deprotonation of C2H4N3⁺ to C2H3N3 and H⁺ in aqueous solution, ligand, in any protonation state: 1,2,4-triazole
functional: ωB97M-V/C-PCM//B3LYP-D4 with no outer waters and a literature proton hydration energy
remark: the same calculation in ωB97M-V/SMD missed its lab check
acid dissociation exponent at 25 °C: -2.0

loss of H⁺ and 2 H2O from [VO(H3SiO4)(OH)(H2O)3]⁺ in water to give [VO(H3SiO4)(OH)2], ligand, in any protonation state: silicate
functional: PBE0-D3(BJ)/SMD//B3LYP-D4 with no outer waters and a literature proton hydration energy
remark: the same calculation in ωB97M-V/SMD missed its lab check; the method's mean absolute error on like measurements is 4.1 log units
acid dissociation exponent at 25 °C: -9.5

protolysis of C7H4NO4⁻ in water (C7H4NO4⁻ ⇌ C7H3NO4²⁻ + H⁺), ligand, in any protonation state: dipicolinate
functional: r2SCAN-D4/SMD//B3LYP-D4 with 12 explicit outer waters
remark: the method's mean absolute error on like measurements is 2.0 log units; a structure keeps a stray imaginary mode
acid dissociation exponent at 25 °C: 5.0

aqueous deprotonation reaction [Ni(CH2N5)(H2O)5]⁺ → [Ni(CH2N5)(OH)(H2O)4] + H⁺, ligand, in any protonation state: 5-aminotetrazolate
functional: r2SCAN-D4/SMD//B3LYP-D4 with no outer waters and a literature proton hydration energy
remark: the same calculation in ωB97M-V/SMD missed its lab check; the method's mean absolute error on like measurements is 4.0 log units
acid dissociation exponent at 25 °C: 11.1

deprotonation of C2H6NO2⁺ to C2H5NO2 and H⁺ in aqueous solution, ligand, in any protonation state: glycinate
functional: PBE0-D3(BJ)/SMD//B3LYP-D4 with 12 explicit outer waters
remark: the method's mean absolute error on like measurements is 1.6 log units; a structure keeps a stray imaginary mode
acid dissociation exponent at 25 °C: 0.4

aqueous deprotonation reaction [SrF(H2O)7]⁺ → [SrF(OH)(H2O)6] + H⁺
functional: PBE0-D3(BJ)/SMD//B3LYP-D4 with 12 explicit outer waters
remark: the same calculation in ωB97M-V/SMD missed its lab check; the method's mean absolute error on like measurements is 2.2 log units
acid dissociation exponent at 25 °C: 11.9

aqueous deprotonation reaction [Fe(OH)2(H2O)4]⁺ → [Fe(OH)3(H2O)3] + H⁺
functional: ωB97M-V/SMD//B3LYP-D4 with 12 explicit outer waters
remark: this method missed its lab check; the method's mean absolute error on like measurements is 1.6 log units
acid dissociation exponent at 25 °C: 6.8
standard molar Gibbs energy of reaction at 25 °C: 38.9 kJ/mol

the aqueous equilibrium [WO2(C2H4NO2)(OH)2]⁻ ⇌ [WO3(C2H4NO2)(OH)]²⁻ + H⁺, ligand, in any protonation state: glycinate
functional: ωB97M-V/C-PCM//B3LYP-D4 with no outer waters and a literature proton hydration energy
remark: the same calculation in ωB97M-V/SMD missed its lab check
acid dissociation exponent at 25 °C: 17.2

the aqueous equilibrium [Cr(C6H5N3)(H2O)5]³⁺ ⇌ [Cr(C6H5N3)(OH)(H2O)4]²⁺ + H⁺, ligand, in any protonation state: benzotriazole
functional: r2SCAN-D4/SMD//B3LYP-D4 with 12 explicit outer waters
remark: the same calculation in ωB97M-V/SMD missed its lab check; the method's mean absolute error on like measurements is 2.6 log units
acid dissociation exponent at 25 °C: 1.2

dissociation of aqueous [Ti(OH)(H2O)5]²⁺ into [Ti(OH)2(H2O)4]⁺ and H⁺
functional: ωB97M-V/SMD//B3LYP-D4 with no outer waters and a literature proton hydration energy
remark: this method missed its lab check; the method's mean absolute error on like measurements is 4.1 log units
acid dissociation exponent at 25 °C: 2.2
standard molar Gibbs energy of reaction at 25 °C: 12.4 kJ/mol

dissociation of aqueous [WO(OH)2(H2O)3]²⁺ into [WO2(OH)(H2O)3]⁺ and H⁺
functional: PBE0-D3(BJ)/SMD//B3LYP-D4 with 12 explicit outer waters
remark: the same calculation in ωB97M-V/SMD missed its lab check; the method's mean absolute error on like measurements is 2.2 log units
acid dissociation exponent at 25 °C: -6.5

dissociation of aqueous [Fe(NO3)(H2O)5]²⁺ into [Fe(NO3)(OH)(H2O)4]⁺ and H⁺, ligand, in any protonation state: nitrate
functional: ωB97M-V/C-PCM//B3LYP-D4 with no outer waters and a literature proton hydration energy
remark: the same calculation in ωB97M-V/SMD missed its lab check; a structure keeps a stray imaginary mode
acid dissociation exponent at 25 °C: -9.6

[SbCl2(OH)(H2O)] = [SbCl2(OH)2]⁻ + H⁺ in aqueous solution
functional: ωB97M-V/SMD//B3LYP-D4 with no outer waters and a literature proton hydration energy
remark: this method missed its lab check; the method's mean absolute error on like measurements is 4.1 log units
acid dissociation exponent at 25 °C: 0.4
standard molar Gibbs energy of reaction at 25 °C: 2.3 kJ/mol

[NbO(C2O4)(OH)(H2O)2] = [NbO(C2O4)(OH)2(H2O)]⁻ + H⁺ in aqueous solution, ligand, in any protonation state: oxalate
functional: ωB97M-V/C-PCM//B3LYP-D4 with no outer waters and a literature proton hydration energy
remark: the same calculation in ωB97M-V/SMD missed its lab check
acid dissociation exponent at 25 °C: -6.3

acid dissociation [WO2(C3H2O4)(OH)(H2O)]⁻ ⇌ [WO2(C3H2O4)(OH)2]²⁻ + H⁺ in aqueous solution, ligand, in any protonation state: malonate
functional: LC-ωPBE-D3(BJ)/SMD//B3LYP-D4 with no outer waters and a literature proton hydration energy
remark: the same calculation in ωB97M-V/SMD missed its lab check; the method's mean absolute error on like measurements is 4.1 log units
acid dissociation exponent at 25 °C: 6.6

acid dissociation [CoF4(H2O)2]⁻ ⇌ [CoF4(OH)(H2O)]²⁻ + H⁺ in aqueous solution
functional: r2SCAN-D4/SMD//B3LYP-D4 with no outer waters and a literature proton hydration energy
remark: the same calculation in ωB97M-V/SMD missed its lab check; the method's mean absolute error on like measurements is 4.0 log units
acid dissociation exponent at 25 °C: 11.9

aqueous deprotonation reaction [Ni(H2PO4)(H2O)5]⁺ → [Ni(HPO4)(H2O)5] + H⁺, ligand, in any protonation state: phosphate
functional: ωB97M-V/C-PCM//B3LYP-D4 with no outer waters and a literature proton hydration energy
remark: the same calculation in ωB97M-V/SMD missed its lab check
acid dissociation exponent at 25 °C: 4.1

aqueous-phase deprotonation step [Hf(C2H5NO2)(OH)4(H2O)] → [Hf(C2H4NO2)(OH)4]⁻ + H2O + H⁺, ligand, in any protonation state: glycinate
functional: ωB97M-V/SMD//B3LYP-D4 with 12 explicit outer waters plus a DLPNO-CCSD(T) correction found without them
remark: the same calculation in ωB97M-V/SMD missed its lab check; the method's mean absolute error on like measurements is 1.9 log units
acid dissociation exponent at 25 °C: 5.4

dissociation of H3PO2 into H⁺ and H2PO2⁻ in aqueous solution, ligand, in any protonation state: hypophosphite
functional: ωB97M-V/C-PCM//B3LYP-D4 with no outer waters and a literature proton hydration energy
remark: the same calculation in ωB97M-V/SMD missed its lab check
acid dissociation exponent at 25 °C: 3.6

the aqueous equilibrium [TiO(HPO4)(H2O)4] ⇌ [Ti(HPO4)(OH)3(H2O)2]⁻ + H⁺, ligand, in any protonation state: phosphate
functional: ωB97M-V/C-PCM//B3LYP-D4 with no outer waters and a literature proton hydration energy
remark: the same calculation in ωB97M-V/SMD missed its lab check
acid dissociation exponent at 25 °C: -4.1

the aqueous equilibrium [TiF3(OH)(H2O)2] ⇌ [TiF3(OH)2]⁻ + H2O + H⁺
functional: ωB97M-V/SMD//B3LYP-D4 with 12 explicit outer waters
remark: this method missed its lab check; the method's mean absolute error on like measurements is 1.6 log units
acid dissociation exponent at 25 °C: 5.3
standard molar Gibbs energy of reaction at 25 °C: 30.3 kJ/mol

[CrO2(O2)(H2O)] = [CrO2(O2)(OH)]⁻ + H⁺ in aqueous solution, ligand, in any protonation state: peroxide
functional: r2SCAN-D4/SMD//B3LYP-D4 with 12 explicit outer waters
remark: the same calculation in ωB97M-V/SMD missed its lab check; the method's mean absolute error on like measurements is 2.6 log units
acid dissociation exponent at 25 °C: 0.7

dissociation of aqueous [Ga(NO3)(H2O)5]²⁺ into [Ga(NO3)(OH)(H2O)4]⁺ and H⁺, ligand, in any protonation state: nitrate
functional: ωB97M-V/SMD//B3LYP-D4 with 12 explicit outer waters plus a DLPNO-CCSD(T) correction found without them
remark: the same calculation in ωB97M-V/SMD missed its lab check; the method's mean absolute error on like measurements is 1.9 log units
acid dissociation exponent at 25 °C: 3.1

reaction [Sb(OH)2(H2O)2]⁺ ⇌ [Sb(OH)3] + H2O + H⁺ in aqueous solution
functional: ωB97M-V/SMD//B3LYP-D4 with no outer waters and a literature proton hydration energy
remark: this method missed its lab check; the method's mean absolute error on like measurements is 4.1 log units
acid dissociation exponent at 25 °C: -4.8
standard molar Gibbs energy of reaction at 25 °C: -27.6 kJ/mol